Computed values

Calculations on the reaction O-Zr(C5H5)(NMe2)2* → O-ZrH(C5H5)(NMe2)* + MeN=CH2 (β-hydride elimination; following O-H* + ZrCp(NMe2)3 → O-Zr(C5H5)(NMe2)2* + HNMe2; the grafted Zr is bonded to two O of the surface) on hydroxylated monoclinic-phase ZrO₂ (1̄11), bridging OH site density 4.5 per nm² (periodic surface cell, 1.33 nm²) with r²SCAN+rVV10 (remark: the saddle may be that of another motion) yield a q_B(reacting Zr, TS) of 2.27 e, a q_B(reacting C, TS) of 0.79 e, a q_B(reacting N, TS) of -1.28 e and a q_B(reacting H, TS) of -0.51 e. With HSE06 ΔSCF, we obtain for an O atom (bonded to 1 H at 0.96 Å, 1 Ga at 2.05 Å and 1 In at 2.07 Å; bonded to the added H; 0.9 Å into the amorphous InGaZnO4 from the interface) at interstitial H (charge +1; 0.6 Å into the amorphous InGaZnO4 from the interface) in a stack of bilayer model 2 of a-SiO₂ on top of a-InGaZnO₄ (remark: atoms' shifts narrowly missed their lab check; one small model of the interface; atoms move off their sites) an O 1s core-level shift relative to the same atom in the defect-free structure of 1.73 eV. With TASK on r²SCAN+rVV10 geometries, we obtain for the short-circuited W(110)/Pca2_1-Hf₀.₅Zr₀.₅O₂(001)/W(110) heterostructure (monodomain layer 8 cation planes thick, ordered cation sublattice, abrupt junctions, bcc W strained to be commensurate with the layer, P measured from cubic fluorite, N-rich upper interface (1/2 extra per outermost cation), polarized toward it) (remark: not checked against measurements) an E_⊥ in the film (normal to the film plane, negative if opposing P) of 2.5 MV/cm. Calculations on an In atom (neighbours O at 2.08, 2.11, 2.14, 2.29, 2.38 and 2.53 Å; nearest metal In at 3.15 Å; 2.24 Å from the defect) at an O vacancy (charge +2; the missing O was bonded to 3 In; nearest metals In at 2.0 Å, In at 2.0 Å, In at 2.2 Å, In at 3.4 Å and In at 3.4 Å) in a-InZnO (In:Zn = 2:1) with r²SCAN (remark: such values missed their lab check, which had only other elements; a learned potential made the glass) yield a ¹¹⁵In NMR quadrupolar coupling parameter C_Q of 213 MHz and an electric-field-gradient (EFG) asymmetry η of 0.57.